Calculated properties

With r2SCAN meta-GGA, we obtain for a Zn atom (bonded to 3 O; to 4 O without the defect; 1.61 Å from the defect) at an O vacancy (charge 0; the missing O was bonded to 4 Zn; nearest metals Zn at 1.6 Å, Zn at 1.7 Å, Zn at 1.7 Å, Zn at 2.0 Å and Zn at 3.1 Å) in amorphous Ga-Zn oxide (Ga:Zn = 1:5) (remark: such values missed their lab check; a learned potential made the glass) a ⁶⁷Zn quadrupole coupling constant (C_Q) of 28.2 MHz and an asymmetry parameter η of the electric field gradient tensor of 0.19.

Calculations on a Zn atom (neighbours O at 1.93, 1.93, 1.96 and 2.08 Å; nearest metal In at 2.95 Å; 2.21 Å from the defect) at an O vacancy (charge +2; the missing O was bonded to 3 In and 1 Zn; nearest metals In at 2.0 Å, Zn at 2.2 Å, In at 2.2 Å, In at 2.9 Å and Zn at 3.1 Å) in amorphous In-Ga-Zn oxide (In:Ga:Zn = 10:1:1) with r2SCAN meta-GGA (remark: such values missed their lab check; a learned potential made the glass; includes a lasting rearrangement of the glass) yield a ⁶⁷Zn quadrupole coupling constant (C_Q) of 22.0 MHz and an asymmetry parameter η of the electric field gradient tensor of 0.65.

Calculations on a Zn atom (bonded to 4 O; 3.53 Å from the defect) at an O vacancy holding one H (charge +1; as H on metal; the missing O was bonded to 1 In and 3 Zn; nearest metals Zn at 2.0 Å, Zn at 2.1 Å, In at 2.4 Å, Zn at 2.8 Å and Zn at 3.4 Å) in amorphous In-Zn oxide (In:Zn = 1:3) with r2SCAN meta-GGA (remark: such values missed their lab check; a learned potential made the glass) yield a ⁶⁷Zn quadrupole coupling constant (C_Q) of 16.3 MHz and an asymmetry parameter η of the electric field gradient tensor of 0.86.

With r2SCAN meta-GGA, we obtain for a Zn atom (bonded to 5 O; 3.33 Å from the defect) at interstitial H (charge -1; as H on metal; nearest metals Zn at 1.6 Å, Zn at 1.7 Å, In at 2.9 Å, In at 2.9 Å and Zn at 3.0 Å) in amorphous indium gallium zinc oxide with an atomic ratio of In:Ga:Zn = 1:1:4 (remark: such values missed their lab check; a learned potential made the glass; usually not the lowest form at this charge) a ⁶⁷Zn quadrupole coupling constant (C_Q) of -8.4 MHz and an asymmetry parameter η of the electric field gradient tensor of 0.28.

With HSE06 on r2SCAN geometries, we obtain for a Zn atom (bonded to 4 O; 3.47 Å from the defect) at interstitial H (charge +1; as a hydroxyl; nearest metals Ga at 2.4 Å, Zn at 2.4 Å, Zn at 2.5 Å, Zn at 2.9 Å and Zn at 3.0 Å) in amorphous GaZnO_x (Ga/Zn = 1/2) (remark: such values missed their lab check; a learned potential made the glass; includes a lasting rearrangement of the glass; the sign means little, as η is near 1) a ⁶⁷Zn quadrupole coupling constant (C_Q) of -22.3 MHz.

Calculations on a Zn atom (bonded to 4 O; 3.55 Å from the defect) at an O vacancy with one H 3.6 Å away (charge -1; as H on metal; the missing O was bonded to 1 In, 2 Ga and 1 Zn; the metals nearest to the vacant site are Ga at 1.3 Å, In at 1.7 Å, Zn at 2.7 Å, Ga at 3.1 Å and Zn at 3.3 Å) in amorphous In-Ga-Zn oxide (In:Ga:Zn = 2:1:3) with HSE06 on r2SCAN geometries (remark: such values missed their lab check; a learned potential made the glass; metals trap two of the electrons, and in HSE06 such forms are almost never as stable as charge +1; the sign means little, as η is near 1) yield a ⁶⁷Zn quadrupole coupling constant (C_Q) of 12.8 MHz.

With HSE06 on r2SCAN geometries, we obtain for a Zn atom (bonded to 5 O at 1.97 to 2.22 Å) in amorphous Ga-Zn oxide (Ga:Zn = 1:1) (defect-free, quenched sample 4) (remark: such values missed their lab check; a learned potential made the glass) a ⁶⁷Zn quadrupole coupling constant (C_Q) of -14.3 MHz.

With LAK on r2SCAN geometries, we obtain for a Zn atom (with a share of the trapped electrons; neighbours O at 1.91, 1.97 and 2.06 Å; nearest metal Ga at 2.52 Å; 2.91 Å from the defect) at interstitial H (charge -1; as a hydroxyl; nearest metals Ga at 2.4 Å, In at 2.8 Å, Zn at 2.9 Å, Zn at 3.0 Å and Ga at 3.6 Å) in amorphous indium gallium zinc oxide with an atomic ratio of In:Ga:Zn = 3:2:1 (remark: such values missed their lab check; a learned potential made the glass; it may ionize in a larger cell; metals trap two of the electrons, and in HSE06 such forms are almost never as stable as charge +1; includes a lasting rearrangement of the glass) a ⁶⁷Zn quadrupole coupling constant (C_Q) of 31.7 MHz and an asymmetry parameter η of the electric field gradient tensor of 0.23.

Calculations on a Zn atom (bonded to 4 O; 3.77 Å from the defect) at interstitial H (charge +1; as a hydroxyl; nearest metals In at 2.6 Å, In at 2.7 Å, In at 2.7 Å, Zn at 2.8 Å and In at 2.9 Å) in amorphous InZnO_x (In/Zn = 2/1) with r2SCAN meta-GGA (remark: such values missed their lab check; a learned potential made the glass; includes a lasting rearrangement of the glass) yield a ⁶⁷Zn quadrupole coupling constant (C_Q) of 35.4 MHz and an asymmetry parameter η of the electric field gradient tensor of 0.48.

Calculations on a Zn atom (bonded to 4 O; 3.45 Å from the defect) at interstitial H (charge -1; as H on metal; nearest metals Zn at 1.6 Å, In at 1.9 Å, Ga at 3.4 Å, Zn at 3.5 Å and Zn at 3.5 Å) in amorphous indium gallium zinc oxide with an atomic ratio of In:Ga:Zn = 2:1:2 with r2SCAN meta-GGA (remark: such values missed their lab check; a learned potential made the glass; usually not the lowest form at this charge) yield a ⁶⁷Zn quadrupole coupling constant (C_Q) of 23.5 MHz and an asymmetry parameter η of the electric field gradient tensor of 0.86.

With HSE06 on r2SCAN geometries, we obtain for a Zn atom (bonded to 4 O; 3.10 Å from the defect) at an O vacancy holding one H (charge -1; as H on metal; the missing O was bonded to 1 In and 2 Ga; nearest metals Ga at 1.6 Å, In at 1.7 Å, Ga at 2.1 Å, In at 3.5 Å and In at 3.6 Å) in amorphous indium gallium zinc oxide with an atomic ratio of In:Ga:Zn = 4:1:1 (remark: such values missed their lab check; a learned potential made the glass; it may ionize in a larger cell; metals trap two of the electrons, and in HSE06 such forms are almost never as stable as charge +1; the sign means little, as η is near 1) a ⁶⁷Zn quadrupole coupling constant (C_Q) of -22.2 MHz.

With LAK on r2SCAN geometries, we obtain for a Zn atom (bonded to 3 O and 1 H; to 4 O without the defect; 1.73 Å from the defect) at an O vacancy holding two H (charge 0; as two H on metals; the missing O was bonded to 2 In and 2 Zn; nearest metals In at 2.1 Å, Zn at 2.2 Å, Zn at 2.4 Å, In at 2.8 Å and Zn at 3.0 Å) in amorphous In-Zn oxide (In:Zn = 1:2) (remark: such values missed their lab check; a learned potential made the glass; includes a lasting rearrangement of the glass) a ⁶⁷Zn quadrupole coupling constant (C_Q) of -15.7 MHz.

With HSE06 on r2SCAN geometries, we obtain for a Zn atom (bonded to 4 O at 1.95 to 1.98 Å) in amorphous indium gallium zinc oxide with an atomic ratio of In:Ga:Zn = 5:1:6 (defect-free, quenched sample 6) (remark: such values missed their lab check; a learned potential made the glass) a ⁶⁷Zn quadrupole coupling constant (C_Q) of 8.1 MHz.

With LAK on r2SCAN geometries, we obtain for a Zn atom (bonded to 4 O; 3.69 Å from the defect) at interstitial H (charge -1; as a hydroxyl; nearest metals Zn at 2.6 Å, Zn at 2.7 Å, Zn at 2.9 Å, Ga at 3.0 Å and In at 3.2 Å) in amorphous indium gallium zinc oxide with an atomic ratio of In:Ga:Zn = 1:3:6 (remark: such values missed their lab check; a learned potential made the glass; it may ionize in a larger cell; metals trap two of the electrons, and in HSE06 such forms are almost never as stable as charge +1) a ⁶⁷Zn quadrupole coupling constant (C_Q) of 16.4 MHz.

With r2SCAN meta-GGA, we obtain for a Zn atom (bonded to 4 O; 2.37 Å from the defect) at interstitial H (charge -1; as a hydroxyl; nearest metals Zn at 2.4 Å, Zn at 2.4 Å, Zn at 2.7 Å, Zn at 2.7 Å and Zn at 3.0 Å) in amorphous InZnO_x (In/Zn = 1/5) (remark: such values missed their lab check; a learned potential made the glass; it may ionize in a larger cell; metals trap two of the electrons, and in HSE06 such forms are almost never as stable as charge +1; includes a lasting rearrangement of the glass) a ⁶⁷Zn quadrupole coupling constant (C_Q) of -11.9 MHz and an asymmetry parameter η of the electric field gradient tensor of 0.26.

Calculations on a Zn atom (bonded to 4 O at 1.95 to 2.09 Å) in amorphous GaZnO_x (Ga/Zn = 2/1) (defect-free, quenched sample 4) with r2SCAN meta-GGA (remark: such values missed their lab check; a learned potential made the glass) yield a ⁶⁷Zn quadrupole coupling constant (C_Q) of 13.2 MHz and an asymmetry parameter η of the electric field gradient tensor of 0.87.

Calculations on a Zn atom (bonded to 4 O; 3.45 Å from the defect) at an O vacancy holding one H (charge +1; as H on metal; the missing O was bonded to 1 In and 2 Zn; nearest metals Zn at 1.7 Å, Zn at 1.9 Å, In at 2.2 Å, Zn at 3.3 Å and Zn at 3.5 Å) in amorphous In-Zn oxide (In:Zn = 1:1) with HSE06 on r2SCAN geometries (remark: such values missed their lab check; a learned potential made the glass) yield a ⁶⁷Zn quadrupole coupling constant (C_Q) of 26.3 MHz.

With LAK on r2SCAN geometries, we obtain for a Zn atom (bonded to 5 O; to 4 O without the defect; 3.71 Å from the defect) at an O vacancy with one H 2.3 Å away (charge -1; as H on metal; the missing O was bonded to 1 In and 2 Ga; the metals nearest to the vacant site are Ga at 1.5 Å, Zn at 1.6 Å, Zn at 2.3 Å, Ga at 2.5 Å and Ga at 3.0 Å) in amorphous-phase InGaZnO4 (remark: such values missed their lab check; a learned potential made the glass; metals trap two of the electrons, and in HSE06 such forms are almost never as stable as charge +1) a ⁶⁷Zn quadrupole coupling constant (C_Q) of 21.3 MHz.

Calculations on a Zn atom (bonded to 4 O; 2.82 Å from the defect) at an O vacancy holding two H (charge 0; as two H on metals; the missing O was bonded to 1 In, 2 Ga and 1 Zn; nearest metals Ga at 2.0 Å, Ga at 2.2 Å, In at 2.3 Å, Zn at 2.8 Å and Ga at 3.4 Å) in amorphous indium gallium zinc oxide with an atomic ratio of In:Ga:Zn = 2:3:1 with r2SCAN meta-GGA (remark: such values missed their lab check; a learned potential made the glass) yield a ⁶⁷Zn quadrupole coupling constant (C_Q) of 46.2 MHz and an asymmetry parameter η of the electric field gradient tensor of 0.49.

Calculations on a Zn atom (bonded to 4 O; 2.59 Å from the defect) at interstitial H (charge +1; as a hydroxyl; nearest metals Zn at 2.4 Å, In at 2.5 Å, Zn at 2.6 Å, Ga at 2.8 Å and Zn at 3.5 Å) in amorphous indium gallium zinc oxide with an atomic ratio of In:Ga:Zn = 1:3:2 with LAK on r2SCAN geometries (remark: such values missed their lab check; a learned potential made the glass) yield a ⁶⁷Zn quadrupole coupling constant (C_Q) of -28.2 MHz.

With HSE06 on r2SCAN geometries, we obtain for a Zn atom (bonded to 4 O; 3.23 Å from the defect) at interstitial H (charge +1; as a hydroxyl; nearest metals In at 2.6 Å, In at 2.6 Å, In at 2.6 Å, Ga at 2.7 Å and In at 2.8 Å) in amorphous In-Ga-Zn oxide (In:Ga:Zn = 3:1:1) (remark: such values missed their lab check; a learned potential made the glass; includes a lasting rearrangement of the glass) a ⁶⁷Zn quadrupole coupling constant (C_Q) of 9.8 MHz.